In4Al4Se3S5 (Pm) | hybrid DFT (HSE06) | average electron effective mass: 0.29 m₀
BaGa2Ge2 (100) (#139), t_film = 8.9 Å | hybrid DFT (HSE06) | mean density of states in a window of roughly ±0.2 eV centred on E_F: 0.301 states/eV per atom
Ba2Al (C2/m), (010) surface, 6.8 Å film | vdW-DF2 (remark: doubtful: it includes the strain energy of another functional's geometry) | E_surf: 0.3 J/m²
TaNb3AsP3 (#8), N_P (site 5 of 6), site fraction 1/12 | DFT (r2SCAN) | mean density of states in a window of roughly ±0.4 eV centred on E_F: 0.214 states/eV per atom
UMoC2 (Pnma) | SCAN+rVV10 (remark: doubtful: it includes the strain energy of another functional's geometry) | E_form: -0.3 eV per atom
BiTaO4 (P-1), Gd substituting for Ta (site 1 of 2), 1 in 4 | HISS | computed HOMO-LUMO gap: 2.616 eV | net μ_spin per cell: 7 Bohr magnetons | maximum local spin moment: 6.901 Bohr magnetons
Ba5Al6 (P-6m2), K substituting for Ba (5-fold site), 1 in 15 | r2SCAN+D3(BJ) | mean density of states in a window of roughly ±0.4 eV centred on E_F: 0.617 states/eV per atom
Rh2CoSe6, thin (100)-oriented layer, thickness t ≈ 9 Å (ordered-cell indices), S substitution at the outermost Se sites | PBEsol+DMFT | largest screened d-shell local moment in the paramagnetic phase: 0.299 Bohr magnetons | largest instantaneous d-electron local moment: 1.426 Bohr magnetons | QP mass enhancement: 1.290